Calculated properties

orthorhombic W$_{3}$ZrS$_{6}$Te$_{2}$ (Imm2), -2% axial strain in the [001] direction | HSE06+D3(BJ) | calculated band gap 0.00 eV
cubic Ti$_{3}$Sn (Pm$\bar{3}$m), +2.25% [110]/[001] shear strain | HISS | calculated band gap 0.00 eV
rhombohedral In$_{2}$Ga$_{3}$N$_{3}$Sb$_{2}$ (R3m) | DFT-PBEsol | calculated band gap 0.00 eV
monoclinic ordered ZnSe₀.₂₅S₀.₂₅Te₀.₅ (No. 5) | DFT-HSE06 | calculated band gap 2.28 eV